{"compound": "bare Pt(111) surface relative to amorphous SiO2 with 4.1 OH nm⁻²", "system": "initial uptake of (2,4-dimethylpentadienyl)(ethylcyclopentadienyl)ruthenium with no inhibitor, precursor at 10 Pa", "method": "transition-state theory on optB88-vdW//r2SCAN+rVV10 (no better than guessing on published processes)", "remark": "r2SCAN+rVV10 missed its lab check on sticking probabilities; first steps on ideal surfaces, not a film's selectivity; one patch of a glass that a learned potential made; the slab has a lower form; this approach missed its lab check on selectivity; uptake on Pt(111) may be too high; uptake on SiO2 is rough", "log10(R_Pt(111)/R_SiO2) for uptake at 250 °C": 4.3, "log10(R_Pt(111)/R_SiO2) for uptake at 350 °C": 3.4}